Computed values

Task: estimate the r2SCAN result for a Ni_{i} center in bixbyite indium sesquioxide.
Answer: Bader charge of the Ni atom (defect charge +4) 1.41 e, Bader charge of the Ni atom (defect charge +3) 1.26 e and Bader charge of the Ni atom (defect charge +2) 1.14 e

Task: estimate the LAK on r2SCAN geometries result for an O atom (bonded to 1 In, 1 Ga and 1 Zn; to 2 In, 1 Ga and 1 Zn without the defect; 3.28 Å from the defect) at an O vacancy holding one H (charge -1; as H on metal; the missing O was bonded to 3 In; nearest metals In at 2.0 Å, In at 2.6 Å, In at 2.9 Å, Zn at 3.1 Å and In at 3.6 Å) in low-density a-InGaZnO4 model with ρ = 4.75 g·cm⁻³ (remark: such values missed their lab check; a learned potential made the glass; metals trap two of the electrons, and in HSE06 such forms are almost never as stable as charge +1; the sign means little, as η is near 1).
Answer: quadrupole coupling C_Q of ¹⁷O 3.12 MHz

Q: What does HSE06 on r2SCAN geometries give for an O atom (bonded to 3 In and 1 Ga; 2.62 Å from the defect) at an O vacancy holding two H (charge +2; as one H on metal and a hydroxyl; the missing O was bonded to 1 In, 1 Ga and 2 Zn; nearest metals In at 1.8 Å, Zn at 2.0 Å, Zn at 2.2 Å, Ga at 2.4 Å and Zn at 3.6 Å) in amorphous In-Ga-Zn oxide (In:Ga:Zn = 2:1:1) (remark: such values missed their lab check; a learned potential made the glass)?
A: The quadrupole coupling C_Q of ¹⁷O is 2.08 MHz.

Q: What does optB88-vdW//rev-vdW-DF2 give for SiH3SiHSiH3(a) → SiH3SiH(a) + SiH3(a) at the Si-terminated Mo3Si(110) surface (remark: not checked against measurements; an adsorbate has partly split)?
A: The reaction energy (each species adsorbed separately) is -0.65 eV.

Task: estimate the CCSD(T)//ωB97X-D3(BJ) result for the gas-phase DEA channel AlCl3(PH3) + e⁻ → AlCl2(PH3)⁻ (as loosely bound fragments) + Cl (remark: not checked against measurements).
Answer: thermochemical threshold energy at 0 K 3.22 eV

Q: What does r2SCAN+rVV10 give for non-polar orthorhombic (Pbcn) HfO2 with La on 6.25% of the cation sites and compensating vacancies on 1.56% of the O sites, with the dopants filling adjacent cation planes in turn, normal to the polar phase's c axis (stress-free, Hf30La2O63 cell) (remark: not checked against measurements)?
A: The energy relative to the polar Pca21 phase is 61.8 meV per formula unit.

Q: What does rev-vdW-DF2//r2SCAN+rVV10 give for the reaction C5H7O2* + H2O → Hacac + OH* at a full inhibitor layer of acetylacetone (enol) (bound by Hacac → C5H7O2* + ½ H2; 3.3 per nm²) on bare Mo(110) (1.54 nm² cell) (remark: r2SCAN+rVV10 missed its lab check on layers' densities and losses; a higher saddle may lie on the way; includes a rearrangement of the surface; the reference surface relaxed to a lower form)?
A: The activation barrier (from the adsorbed state) is 0.67 eV.

Q: What does transition-state theory on optB88-vdW//r2SCAN+rVV10 give for the reaction MoO2Cl2 → MoO2Cl* + Cl* at a full inhibitor layer of butylphosphonic acid (bound by BuPO3H2 → PC4H10O3* + ½ H2; 5.6 per nm²) on bare TiN(100) (1.78 nm² cell, gas at 10 Pa) (remark: not checked against measurements; from a constrained structure, not a true saddle; its electronic state is in doubt; the final products' energy is unknown; with estimated vibrations)?
A: The log10 of the net rate per site in s⁻¹, ignoring competing reactions (250 °C) is -59.0, the log10 of the net rate per site in s⁻¹, ignoring competing reactions (400 °C) is -46.3 and the log10 of the net rate per site in s⁻¹, ignoring competing reactions (550 °C) is -38.2.

Task: estimate the r2SCAN result for Sc_i in amorphous Al2O3 (charge +1, mean over cells' lowest sites) (remark: this method missed its lab check; a learned potential made the glass; charge or spin leaves the guest in some cells).
Answer: distance from Sc to its nearest atom 2.03 Å

Q: What does r2SCAN give for C (Fd-3m) (in tension along [100], other stresses relaxed)?
A: The volume change (at 30% tensile strain) is 33.8 %, the volume change (at 32.5% tensile strain) is 37.6 %, the volume change (at 35% tensile strain) is 41.6 %, the volume change (at 37.5% tensile strain) is 45.6 %, the volume change (at 40% tensile strain) is 49.9 % and the volume change (at 42.5% tensile strain) is 53.9 %.

Q: What does B3LYP-D4/C-PCM give for the third intermediate in the aqueous cleavage of the Si-O bond of Si(OH)F2-OSiH3 (a cluster model of SiO2) by HF2⁻ (4 further explicit waters, etchant at 1 mol/L, associative path; at this point: adduct)?
A: The Si-O distance (bond to the leaving group) is 1.893 Å.

Q: What does rev-vdW-DF2//r2SCAN+rVV10 give for an inhibitor layer of (3-aminopropyl)triethoxysilane (bound by APTES + H* → SiC7H18NO2* + C2H6O) on amorphous SiO2 with a methylated surface, used as a model of SiOCH, having 2.8 Si-CH3 and 1.4 OH per square nanometer (1.45 nm² cell) (remark: r2SCAN+rVV10 missed its lab check on layers' densities and losses; another form might fill its gaps; one patch of a glass that a learned potential made; the slab may have a lower form; this layer may not form)?
A: The reaction energy per added molecule (from 0 to 0.7 per nm²) is -0.88 eV and the reaction energy per added molecule (from 0.7 to 1.4 per nm²) is 0.42 eV.